DFT results

hexagonal MoPt3 (P6_3/mmc) | vdW-DF-cx | density of states within about 0.2 eV of the Fermi level 0.720 states/eV per atom
AgCu3 (C2/m), +1.2% biaxial strain in the (001) plane | SCAN | density of states within about 0.2 eV of the Fermi level 0.294 states/eV per atom | mean Fermi velocity 10.37 10⁵ m/s
rhombohedral Ru2RhAl4 (R-3m) | PBEsol | density of states within about 0.2 eV of the Fermi level 0.412 states/eV per atom | shear modulus (Hill average) 67.05 GPa | Young's modulus (Hill average) 178.0 GPa | elastic constant C11 288.7 GPa | elastic constant C12 124.5 GPa | elastic constant C13 108.4 GPa
rhombohedral Mg4RhPd2Ag (R-3m), (0001)-plane biaxial strain: +3% | vdW-DF-C09 | density of states within about 0.2 eV of the Fermi level 0.420 states/eV per atom
tetragonal Al3Mo2Cu (P4/mmm), with the lattice vectors of Ti3Mo2Cu | r2SCAN+SOC | density of states within about 0.2 eV of the Fermi level 0.839 states/eV per atom
cubic ScHfIrCo (F-43m), (110)-plane biaxial strain: +2% | LDA | density of states within about 0.2 eV of the Fermi level 0.755 states/eV per atom | mean Fermi velocity 3.793 10⁵ m/s | spin polarisation near the Fermi level -5.93 % | largest spin moment on one atom 0.346 μB | energy relative to the unstrained cell 8.870 meV/atom | mean in-plane stress, positive in tension 4.560 GPa
Sc4AuAg2Cd (R-3m), +3% uniaxial strain along [0001] | SG4 | density of states within about 0.2 eV of the Fermi level 0.894 states/eV per atom
monoclinic Rh3Ru5 (P2/m) | vdW-DF2 | density of states within about 0.2 eV of the Fermi level 1.030 states/eV per atom
cubic Ba2WTiO6 (Fm-3m), with the lattice vectors of Sr2WTiO6 | HSE06 | density of states within about 0.2 eV of the Fermi level 0.234 states/eV per atom
hexagonal Zr3Pd2NiAl3 (P-62m), -0.5% uniaxial strain parallel to [11-20] | TASK | density of states within about 0.2 eV of the Fermi level 0.336 states/eV per atom
cubic MoPtAgAl (F-43m) | LDA | density of states within about 0.2 eV of the Fermi level 1.244 states/eV per atom | mean Fermi velocity 2.036 10⁵ m/s | spin polarisation near the Fermi level 10.17 % | largest spin moment on one atom 0.425 μB
monoclinic RuGe (C2/m), with the lattice vectors of CoGe | r2SCAN | density of states within about 0.2 eV of the Fermi level 0.671 states/eV per atom